We ran scalar-relativistic ωB97M-V on an isolated neutral Sb–Hg atom pair (lowest potential curve found, separated-atom asymptote set to zero) (remark: not checked against measurements) and found that its potential energy of interaction with the atoms 1.5 Å apart is 40.27 eV, its potential energy of interaction with the atoms 1.6 Å apart is 26.41 eV, its potential energy of interaction with the atoms 1.8 Å apart is 11.30 eV, its potential energy of interaction with the atoms 2 Å apart is 4.728 eV, its potential energy of interaction with the atoms 2.2 Å apart is 1.948 eV and its potential energy of interaction with the atoms 2.4 Å apart is 0.878 eV.
When B at the coincidence interface of Ru(0001) with β-Si3N4(0001) (interfacial solute density of one atom per 1.58 nm², 25:3 surface cells in coincidence at 30°, Si3N4 side strained by 2.6% and 2.6%) is calculated with r²SCAN (remark: this method missed its lab check; an idealized interface, with no sites tried inside the Si3N4), the Rice-Wang embrittlement energy per solute atom, signed negative for embrittlers and positive for cohesion enhancers, solute ending up on the Ru fracture surface is 0.62 eV and the solute-induced change in work of separation, with the solute on the Ru side after fracture is 0.06 J m-2.
When an O atom (neighbours Ga at 1.89 Å (which has 4 O), Ga at 1.93 Å (4 O), Ga at 2.00 Å (5 O); 2.53 Å from the defect) at an O vacancy (charge +1; the missing O was bonded to 3 Ga; nearest metals Ga at 1.8 Å, Ga at 1.8 Å, Ga at 2.8 Å, Ga at 3.1 Å and Ga at 3.6 Å) in Ga2O3 (amorphous) is calculated with HSE06 on r²SCAN geometries (remark: not checked against measurements; a learned potential made the glass; this form is never the stable one in HSE06), the ¹⁷O a_iso is -104 MHz, the principal ¹⁷O HFCC (smallest in magnitude) is -87.0 MHz, the intermediate-magnitude principal value of the ¹⁷O hyperfine tensor is -88.0 MHz and the principal ¹⁷O HFCC (largest in magnitude) is -136 MHz.
We ran r²SCAN on HfO2:Zr (Pca2₁, Zr on 50% of cation sites) (zero external stress, single Hf16Zr16O64 SQS cell, lowest-lying free (unconstrained) switching path found, 32-f.u. cell) (remark: not checked against measurements) and found that its polarization switching barrier is 61.4 meV per formula unit.